Simulation summary

We ran HSE06 on a substitutional S impurity at the Si site (S_{Si}) in zinc-blende SiGe (alloy with ordered site occupancy, spin-only moment 0 μ_B at charge state +2, 1 μ_B at charge state +1) (remark: such barriers missed their lab check, and real ones can be far lower) and found that its classical capture barrier from the configuration-coordinate curves (hole capture at charge +1) is 1.23 eV and its Marcus capture barrier (hole capture at charge +1) is 1.17 eV. When an adatom of Ti on free-standing monolayer InSe is calculated with dielectric-dependent range-separated hybrid r2SCAN (remark: such values missed their lab check), the transition level above valence band (0/-1) is 2.70 eV, the transition level below conduction band (0/-1) is 0.48 eV and the transition level relative to the vacuum level (0/-1) is -4.25 eV. When a Ge atom (bonded to 4 O at 1.72 to 1.77 Å; 5.0 Å into the amorphous GeO2 from the interface) in a stack of GeO2 film on the Ge(001) substrate in model 2 is calculated with PBEsol ΔSCF on HSE06 geometries (remark: atoms' shifts narrowly missed their lab check; one small model of the interface; includes this model's interface dipole), the core-level Ge 2p binding-energy shift (relative to the mean line inside the Ge) is 2.05 eV, the initial-state part of the Ge 2p shift (relative to the mean line inside the Ge) is 0.11 eV and the final-state (screening) part of the Ge 2p shift (relative to the mean line inside the Ge) is 1.94 eV. When the removal of one surface atom as InCl3(g) on InP(110) (initially clean) + 8.2 HCl(ads) per nm² (simulation cell with a 1.47 nm² cross-section parallel to the surface) is calculated with r2SCAN+rVV10 (remark: not checked against measurements; a rebuilt layer, which a real surface needn't reach; an upper bound), the removal energy (at the easiest site found, with any ligands taken from the surface) is 2.45 eV. We ran r2SCAN on GaN in the flat-layer P6_3/mmc-type hexagonal structure (planarity imposed), with Mg on 16.7% and Hf on 16.7% of cation sites (relaxed lattice parameters and positions (zero stress), one Ga32Mg8Hf8N48 SQS, no configurational averaging) (remark: not checked against measurements) and found that its lattice constant a is 3.431 Å and its lattice constant c is 4.598 Å. We ran binary-encounter-Bethe (BEB) theory on Hartree-Fock orbitals with an ωB97M-V threshold on gaseous CI (name: iodomethylidyne radical) (remark: not checked against measurements) and found that its electron-impact ionization rate coefficient (Maxwellian electrons, kT = 2 eV) is 3.2e-16 m³/s, its electron-impact ionization rate coefficient (Maxwellian electrons, kT = 3 eV) is 2.3e-15 m³/s, its electron-impact ionization rate coefficient (Maxwellian electrons, kT = 5 eV) is 1.3e-14 m³/s and its electron-impact ionization rate coefficient (Maxwellian electrons, kT = 10 eV) is 5.9e-14 m³/s. We ran ωB97M-V//r2SCAN+rVV10 on the reaction [C2H3O2]* + Hf(OtBu)4 → OtBu* + [C2H3O2]Hf(OtBu)3* (Hf(OtBu)4 = tetrakis(tert-butoxo)hafnium) at a full inhibitor layer of acetic acid (bound by AcOH + OH* → C2H3O2* + H2O; 6.7 per nm²), less one molecule per cell, on amorphous HfO2 surface with an OH density of 6.7 nm⁻² (cell footprint 1.19 nm²) (remark: not checked against measurements; from a constrained structure, not a true saddle; one patch of a glass that a learned potential made; other bonds change too) and found that its transition-state energy (relative to the separated reactants) is 0.24 eV. When polar orthorhombic (Pca21) HfO2 with Y on 12.5% of the cation sites, Si on 6.25% of the cation sites and compensating vacancies on 3.12% of the O sites (stress-free, one quasi-random Hf26Y4Si2O62 cell, single domain, axis 1 the long one and 3 along the polarization as counted from fluorite) is calculated with HSE06 (remark: not checked against measurements; the polar phase is strongly distorted), the piezoelectric constant d31 is -8.3 pm/V, the piezoelectric constant d32 is -3.3 pm/V, the piezoelectric constant d15 is -2.1 pm/V and the piezoelectric constant d24 is 14.0 pm/V. We ran r2SCAN+rVV10 on t-phase ZrO2 (P42/nmc) with 6.25% Ni (cation-site basis) and 3.12% compensating O vacancies (O-site basis) (relaxed lattice parameters and positions (zero stress), one Zr30Ni2O62 SQS, no configurational averaging) and found that its density is 6.003 g/cm³ and its effective polar phonon frequency is 233 cm-1. When dicarbonyl(methylcyclopentadienyl)(nitrosyl)molybdenum adsorbed on model SiOCH: methylated a-SiO2, 2.8 Si-CH3 nm⁻², 1.4 OH nm⁻² (cell footprint 1.45 nm²) is calculated with r2SCAN+rVV10 (remark: one patch of a glass that a learned potential made; the slab may have a lower form), the change in the cell's dipole moment on adsorption (positive if its positive end points outward) is -0.37 e Å, the zero-point correction to the adsorption energy is 0.04 eV and the harmonic entropy of adsorption (250 °C, 1 bar) is -203 J/(mol K). When the reaction O-Mg(C5H5)* + H2O → O-Mg(OH)* + CpH (co-reactant's ligand exchange; following O-H* + MgCp2 → O-Mg(C5H5)* + CpH; the grafted Mg is bonded to one O and one OH of the surface) on amorphous InGaZnO4 surface with an OH density of 6.9 nm⁻² (cell cross-section 1.16 nm² parallel to the surface) is calculated with rev-vdW-DF2//r2SCAN+rVV10 (remark: not checked against measurements; one patch of a glass that a learned potential made), the adsorption energy before reaction (negative if bound) is -0.88 eV, the reaction energy (from the separated reactants to the separated products) is 0.15 eV, the reaction energy (from the separated reactants to the separated products, at the best site found) is -0.33 eV, the reaction energy (from the separated reactants to the adsorbed products, before desorption) is -0.55 eV and the desorption energy of the gaseous product is 0.71 eV. We ran HSE06 on r2SCAN geometries on an O atom (bonded to 1 In and 2 Ga at 1.80 to 2.27 Å) in amorphous In-Ga-Zn oxide (In:Ga:Zn = 2:1:1) (defect-free, quenched sample 5) (remark: such values missed their lab check; a learned potential made the glass; the sign means little, as η is near 1) and found that its quadrupole coupling C_Q of ¹⁷O is 3.77 MHz. When perovskite-phase SrTiO3 with La occupying 2 of the Sr sites and Al occupying 2 of the Ti sites in 8 formula units (one quasi-random cell, stress-free, space group Amm2, pseudocubic axes a ≤ b ≤ c) is calculated with LDA (remark: not checked against measurements), the lattice constant a is 3.819 Å, the lattice constant b is 3.832 Å, the lattice constant c is 3.832 Å, the volume per formula unit is 56.08 Å³, the mean bond angle at the anions that join octahedra is 168.8 degrees and the largest deviation of a cell angle from 90° is 0.1 degrees. We ran optB88-vdW//r2SCAN+rVV10 on the reaction HfI4 → HfI3* + I* at a full inhibitor layer of butylphosphonic acid (bound by BuPO3H2 → PC4H10O3* + ½ H2; 5.4 per nm²), less one molecule per cell, on clean (110) facet of W (cell footprint 1.48 nm²) (remark: not checked against measurements; the inhibitors move aside, over an unknown barrier; the reference layer relaxed to a lower form; the top may be a constrained point on the way into the layer) and found that its transition-state energy (relative to the separated reactants) is 0.86 eV and its shift of the transition-state energy by the inhibitor (inhibited less uninhibited surface, each at its best site) is 5.33 eV. We ran r2SCAN-D4//ωB97X-D3(BJ) on gaseous CoF(OH) (name: fluoro(hydroxo)cobalt) (remark: not checked against measurements; not a one-electron transition, so may not be a spectrum's first strong band) and found that its vertical ionization energy is 9.90 eV. We ran r2SCAN+rVV10 on a Xe atom (no bond to the surface) of reacted XeF2 (split into Xe (with no bond to the surface), F (with no bond to the surface) and F (on Al)) on AlN(0001) with NH2 (θ = 3/4) and NH3 (θ = 1/4) coadsorbed on separate top-layer Al atoms (1.00 nm⁻² coverage) (remark: the slab has an unscreened polarization field; other products may be lower) and found that its height above the adsorbate-free surface's top heavy atom is 3.2 Å. When the breaking of the Ga-N bond in a cluster model of GaN, Ga(OH)2(H2O)-NHGa(OH)2(H2O), on reaction with F⁻ in the aqueous phase (3 extra explicit H2O, [etchant] = 1 M, incoming ligand coordinates to the metal first) is calculated with r2SCAN-D4/SMD//B3LYP-D4 (remark: this method missed its lab check; includes the metal's uptake of water; the metal may hold too few waters; forms with a further bridge, which can be much lower, were left out), the Gibbs energy of the reactant complex relative to the separated reactants (25 °C) is -5.7 kJ/mol, the Gibbs energy of the first transition state relative to the separated reactants (Ga-F forms, 25 °C) is 17.9 kJ/mol, the Gibbs energy of the intermediate relative to the separated reactants (with the bond whole and a new group other than water on the metal, 25 °C) is -19.6 kJ/mol, the Gibbs energy of the second transition state relative to the separated reactants (Ga-N breaks, 25 °C) is 30.3 kJ/mol and the Gibbs energy of the product complex relative to the separated reactants (25 °C) is -29.8 kJ/mol. We ran transition-state theory on HSE06-D3(BJ)//r2SCAN+rVV10 with a CCSD(T) cluster correction on the etch step (*N)SiF3 + HCl(g) → *NH + SiClF3(g) (HCl breaking the last Si-N back bond; once the site has reacted with 2 HF) on β-Si3N4(0001) slab capped with 6.0 OH/nm² and 6.0 NH/nm² (computational cell spanning 1.50 nm² in the surface plane) (remark: r2SCAN+rVV10 missed its lab check on barriers; the reference surface relaxed to a lower form; the surface is metastable, as it has a lower form) and found that its log10 of the rate of crossing the barrier in s⁻¹ (from the gas at 1 Torr, per free site, 25 °C) is -11.4, its log10 of the rate of crossing the barrier in s⁻¹ (from the gas at 1 Torr, per free site, 250 °C) is -5.6, its log10 of the rate of crossing the barrier in s⁻¹ (from the gas at 1 Torr, per free site, 600 °C) is -2.4, its log10 of the rate constant of crossing the barrier in s⁻¹ (from the adsorbed state, 25 °C) is -8.1, its log10 of the rate constant of crossing the barrier in s⁻¹ (from the adsorbed state, 250 °C) is 0.6 and its log10 of the rate constant of crossing the barrier in s⁻¹ (from the adsorbed state, 600 °C) is 5.2. We ran rev-vdW-DF2 on a single Sc_Si defect 1.5 Å beneath the Si-terminated CoSi2(111) surface and found that its height of Sc above the clean surface's top atoms is -1.24 Å, its displacement of Sc from the lattice site is 0.22 Å, its distance from Sc to the nearest Co is 2.43 Å, its distance from Sc to the nearest Si is 2.65 Å, its Bader charge of Sc is 1.31 e and its largest displacement of a host atom is 0.39 Å. When the gas-phase protolysis MoF6 + H2O2 → Mo(OOH)F5 + HF is calculated with transition-state theory with Eckart tunneling on ωB97M-V//ωB97X-D3(BJ) (remark: this method missed its lab check on rates), the log10 of the rate constant in cm³ molecule⁻¹ s⁻¹ (100 °C, high-pressure limit) is -22.3, the log10 of the rate constant in cm³ molecule⁻¹ s⁻¹ (200 °C, high-pressure limit) is -20.5, the log10 of the rate constant in cm³ molecule⁻¹ s⁻¹ (300 °C, high-pressure limit) is -19.3 and the log10 of the rate constant in cm³ molecule⁻¹ s⁻¹ (400 °C, high-pressure limit) is -18.5. When the formation of CH2CCHCCH2* and H* from adsorbed CH3CCHCCH2 on (010)-oriented ScSi with Sc/Si surface termination (Miller indices for c < a < b) is calculated with RPBE//rev-vdW-DF2 (remark: not checked against measurements), the reaction energy (each species adsorbed separately) is 0.15 eV. We ran scalar-relativistic LDA on an isolated pair of neutral Be and Ar atoms (lowest electronic state found, relative to the separate atoms) (remark: not checked against measurements) and found that its interaction energy (0.3 Å apart) is 804.3 eV, its interaction energy (0.35 Å apart) is 564.0 eV, its interaction energy (0.4 Å apart) is 405.6 eV, its interaction energy (0.45 Å apart) is 299.6 eV, its interaction energy (0.5 Å apart) is 227.7 eV and its interaction energy (0.6 Å apart) is 143.0 eV. We ran transition-state theory on r2SCAN+rVV10 on bis(cyclopentadienyl)ruthenium adsorbed on bare C54-TiSi2(001) slab (cell footprint 1.57 nm²) (remark: not checked against measurements; includes a rearrangement of the surface; the adsorbed molecule has a nearly broken bond; the slab has a lower form) and found that its Arrhenius activation energy of molecular desorption (250 °C) is 2.20 eV, its log10 of the prefactor of molecular desorption in s⁻¹ (250 °C) is 16.8, its log10 of the rate constant of molecular desorption in s⁻¹ (150 °C) is -9.5, its log10 of the rate constant of molecular desorption in s⁻¹ (250 °C) is -4.4, its log10 of the rate constant of molecular desorption in s⁻¹ (350 °C) is -1.0 and its log10 of the rate constant of molecular desorption in s⁻¹ (450 °C) is 1.4. When Y on Ge's site in cristobalite-like GeSe2 (I-42d) is calculated with DD-RSH-CAM, the distance from the Y atom to its nearest neighbour, Se (charge +1) is 2.69 Å, the displacement of the Y atom from the lattice site (charge +1) is 1.89 Å, the distance from the Y atom to its nearest neighbour, Se (charge -1) is 2.70 Å and the displacement of the Y atom from the lattice site (charge -1) is 0.03 Å. We ran r2SCAN ΔSCF on r2SCAN+rVV10 geometries on a Cl atom (in C3H7Cl2Si; bonded to Si; one of 2 alike) of reacted Si(nPr)Cl3 (split into C3H7Cl2Si (on O) and Cl (on Mo)) on Mo(110) with half a monolayer of O adsorbed at three-fold hollows in a (2×1) pattern (0.89 nm⁻² coverage) (remark: its lab check passed, but had no case like this; other products may be lower) and found that its core-level Cl 2p3/2 binding energy (from the Fermi level, calibrated to one measured line) is 200.10 eV. We ran PBEsol at r2SCAN's lattice on the As–H complex (As_{C}–H_{i}) in diamond (carbon) (0 charge state, C_3v configuration) and found that its bond length H-As (at the defect) is 1.457 Å. When the gas-phase reaction HfCl3(hmds) → HfCl3 + hmds (hmds: bis(trimethylsilyl)amido) is calculated with a collision-limit estimate on ωB97M(2)//PBE0-D3(BJ) (remark: not checked against measurements), the log10 of an upper bound on the high-pressure rate constant in s⁻¹ (200 °C) is -33.2, the log10 of an upper bound on the high-pressure rate constant in s⁻¹ (300 °C) is -23.8 and the log10 of an upper bound on the high-pressure rate constant in s⁻¹ (400 °C) is -17.2. We ran ωB97M-V/SMD//B3LYP-D4 on the breaking of the Si-Ge bond in a cluster model of SiGe, SiH2(OH)-Ge(SiH3)3, on reaction with F⁻ in the aqueous phase (3 additional explicit waters, etchant concentration 1 mol/L, direct mechanism with no adduct formation, alternative to the lowest-energy path located) (remark: this method missed its lab check; ωB97M-V's barriers for Ge and SiGe are far above those from measured etch rates) and found that its Gibbs energy barrier at 25 °C (largest rise from the reactants or any minimum reached first) is 76.3 kJ/mol. We ran harmonic transition-state theory on RPBE//rev-vdW-DF2 on the reaction Al(CH3CH(CH2)CH3)2(iPr-amd)* → Al(CH3CH(CH2)CH3)(iPr-amd)* + CH3CH(CH2)CH3* on Al-terminated θ-CuAl2(001) (iPr-amd: N,N'-diisopropylacetamidinate) (remark: the reactant is unbound in this method, so this means little) and found that its log10 of the forward rate constant in s⁻¹ (200 °C) is -1.4, its log10 of the forward rate constant in s⁻¹ (300 °C) is 0.8 and its log10 of the forward rate constant in s⁻¹ (400 °C) is 2.4. When an isolated pair of neutral Au and Hg atoms (lowest electronic state found, relative to the separate atoms) is calculated with scalar-relativistic LDA (remark: not checked against measurements), the interaction energy (1.6 Å apart) is 27.31 eV, the interaction energy (1.8 Å apart) is 10.09 eV, the interaction energy (2 Å apart) is 2.840 eV, the interaction energy (2.2 Å apart) is -0.001 eV, the interaction energy (2.4 Å apart) is -0.939 eV and the interaction energy (2.6 Å apart) is -1.098 eV. When Ru(C2H4)F4* dissociation into RuF4* and C2H4* on Ru(0001) is calculated with r2SCAN+rVV10//rev-vdW-DF2 (remark: the same calculation in rev-vdW-DF2 missed its lab check), the activation barrier from the adsorbed reactant is 0.69 eV. When Heusler ScPd2Sn (Fm-3m) (r2SCAN structure) is calculated with HSE06 + Boltzmann transport with a constant mean free path (remark: the same calculation in r2SCAN missed its lab check), the ordinary weak-field Hall coefficient at 295 K (negative if electron-like) is 3.57 ×10⁻¹⁰ m³/C.